| Formula | Space group | System | Theory | Result |
|---|---|---|---|---|
| triclinic C12H18N2Zn | P-1, #2 | - | r²SCAN+rVV10 | electrons per atom (filled shells, N 2p) 3.7; band centre from the valence band top (filled shells, N 2p) -4.78 eV; electrons per atom (filled shells, H 1s) 0.7; band centre from the valence band top (filled shells, H 1s) -5.36 eV; electrons per atom (filled shells, Zn 3d) 9.9; band centre from the valence band top (filled shells, Zn 3d) -5.50 eV |
| orthorhombic WNbB2 | Amm2, #38 | - | r2SCAN | elastic constant (C44) 241 GPa; elastic constant (C55) 200 GPa; elastic constant (C66) 260 GPa |
| orthorhombic Rh3La4Ge | Pmm2, #25 | - | r2SCAN | volume 24.5 Å³/atom |
| triclinic C20H16CoN6O10 | P-1, #2 | - | r²SCAN+rVV10 | nearest neighbours (Co–O) 2.03 Å |
| rhombohedral VGaIn2O6 | R3, #146 | - | r²SCAN+U | electron density of states mass 0.33 m_e; effective density of conduction states at 300 K 4.8e+18 per cm³; distance to the next conduction band of its spin 0.40 eV; hole mass 5.7 m_e; hole density of states mass 6.6 m_e; effective density of valence states at 300 K 4.3e+20 per cm³ |
| orthorhombic V2ZnO6 | Pbcn, #60 | - | r²SCAN+SOC | valence spin splitting 0.00 meV; valence spin splitting coefficient α 0.00 eV Å; conduction spin splitting 0.00 meV; conduction spin splitting coefficient α 0.00 eV Å |
| CsNa2BO3 | Pmmn | - | HSE06 | calculated least direct gap 5.27 eV; calculated band gap with spin-orbit coupling 5.20 eV |
| orthorhombic Al5Ru6Mo | Immm, #71 | - | r2SCAN | field gradient Vzz (Mo) -0.57 ×10²¹ V/m²; field gradient's asymmetry (Mo) 0.27; quadrupole coupling size (Mo) 0.302 MHz; highest NQR line (Mo) 0.089 MHz |
| C2H7N4O5PZn | P21/c | - | HSE06 | calculated band gap 6.19 eV |
| monoclinic RhAsP | P21/c, #14 | - | r2SCAN | bulk modulus 163 GPa |
| triclinic V4Ag3O12 | P1, #1 | - | r2SCAN | bulk over shear modulus 3.08; longitudinal sound speed 4.55 km/s; transverse sound speed 2.16 km/s; mean sound speed 2.43 km/s; Debye temperature 310 K; minimum lattice thermal conductivity 0.90 W/(m K) |
| monoclinic CeTl2Sb2Se6 | C2/m, #12 | - | r²SCAN+rVV10 | nearest neighbours (Ce–Se) 2.86 Å; nearest neighbours (Sb–Se) 2.86 Å; nearest neighbours (Tl–Se) 3.24 Å |
| orthorhombic Ba2GeSbTe5 | Cmc21, #36 | Mössbauer signal from 121Sb nuclei | r²SCAN+rVV10 | isomer shift against InSb (Sb) -6.59 mm/s; quadrupole coupling (Sb) 4.39 mm/s; field gradient Vzz (Sb) -10.0 ×10²¹ V/m²; field gradient's asymmetry (Sb) 0.62 |
| trigonal IrKCsF6 | P312, #149 | - | r2SCAN | electrons per atom (filled shells, F 2p) 5.6; band centre from the valence band top (filled shells, F 2p) -4.40 eV |
| monoclinic Cu2AgF8 | P21/c, #14 | - | r2SCAN | electron density of states mass 14 m_e; effective density of conduction states at 300 K 1.4e+21 per cm³; distance to the next conduction band of its spin 0.00 eV; hole mass 14 m_e; hole density of states mass 10 m_e; effective density of valence states at 300 K 8e+20 per cm³ |
| orthorhombic ZnLa | Pmma, #51 | - | r2SCAN | electrons per atom (filled shells, La 5d) 2.7; band centre from the Fermi level (filled shells, La 5d) -1.60 eV; electrons per atom (filled shells, La 4f) 0.2; band centre from the Fermi level (filled shells, La 4f) -0.96 eV; electrons per atom (filled shells, Zn 3d) 9.9; band centre from the Fermi level (filled shells, Zn 3d) -7.19 eV |
| Y10Ga3Te3 | P-62m | - | r2SCAN | elastic constant (C11) 129 GPa; elastic constant (C12) 51.3 GPa; elastic constant (C13) 32.5 GPa; elastic constant (C33) 105 GPa; elastic constant (C44) 40.5 GPa |
| monoclinic Ti4CrTe8 | C2/m, #12 | - | r²SCAN+rVV10 | field gradient Vzz (Cr) 0.66 ×10²¹ V/m²; field gradient's asymmetry (Cr) 0.14; quadrupole coupling size (Cr) 2.40 MHz; highest NQR line (Cr) 1.20 MHz |
| V3CrRu4 | Pmmm | - | r2SCAN | wavelength (dip in reflectance) 730 nm; reflectance (dip in reflectance) 59 % |
| VPdPt | Cmcm | - | r2SCAN | largest spin moment within a sphere 1.36 μB |
| tetragonal AlTh3C3 | P4/mmm, #123 | - | r2SCAN | unscreened plasma energy of free electrons 3.17 eV; least unscreened plasma energy over polarisations 2.95 eV; lowest plasmon 15.01 eV; sunlight absorbed by an opaque piece 53 %; daylight through a 10 nm film 32 %; width of hyperbolic range 0.00 eV |
| trigonal IrFeZnO6 | P-31c, #163 | - | r²SCAN+U | hole mass (in the ab plane) 2.3 m_e; hole mass (along c) 3.1 m_e |
| orthorhombic SiO2 | Cmce, #64 | - | r2SCAN | hole mass (along a) 1.2 m_e; hole mass (along c) 2.8 m_e; hole mass (along b) 10 m_e |
| triclinic CoSeO4·5H2O | P-1, #2 | - | r²SCAN+U+rVV10 | formation energy -1.07 eV/atom |
| cubic AuCuHfMg | F-43m, #216 | - | r2SCAN | electrons per atom (filled shells, Hf 5d) 3.5; band centre from the Fermi level (filled shells, Hf 5d) -2.42 eV; electrons per atom (filled shells, Cu 3d) 9.7; band centre from the Fermi level (filled shells, Cu 3d) -3.12 eV; electrons per atom (filled shells, Au 5d) 9.5; band centre from the Fermi level (filled shells, Au 5d) -5.58 eV |
| monoclinic Cu2Pt4Fe3 | C2/m, #12 | - | r2SCAN | nearest neighbours (Fe–Fe) 2.48 Å; nearest neighbours (Fe–Pt) 2.56 Å; nearest neighbours (Pt–Cu) 2.63 Å |
| orthorhombic FeBiO4 | Cmmm, #65 | - | r²SCAN+U | electron effective mass 0.30 m_e |
| monoclinic Ba2PdAs2O8 | C2/m, #12 | - | r2SCAN | bulk over shear modulus 2.78; longitudinal sound speed 4.21 km/s; transverse sound speed 2.08 km/s; mean sound speed 2.33 km/s; Debye temperature 267 K; minimum lattice thermal conductivity 0.69 W/(m K) |
| Sr2IrBiN | P4/mmm | - | r²SCAN+rVV10 | interband ε2 (0.5 eV) 23; interband ε2 (0.75 eV) 26; interband ε2 (1 eV) 12; interband ε2 (1.25 eV) 7.5; interband ε2 (1.5 eV) 6.4; interband ε2 (2 eV) 5.6 |
| KTl2TbCl6 | P21/c | - | r²SCAN+rVV10 | electrons per atom (filled shells, Cl 3p) 5.5; band centre from the valence band top (filled shells, Cl 3p) -1.59 eV |
| orthorhombic Al3Cu2CoZrSc2 | Amm2, #38 | - | r2SCAN | elastic constant (C44) 46.0 GPa; elastic constant (C55) 79.7 GPa; elastic constant (C66) 78.1 GPa |
| trigonal RhMnCsCl6 | P312, #149 | - | r²SCAN+U+rVV10 | mean Bader charge (Cs) 0.90 e; mean Bader charge (Mn) 1.45 e; mean Bader charge (Rh) 1.04 e; mean Bader charge (Cl) -0.56 e |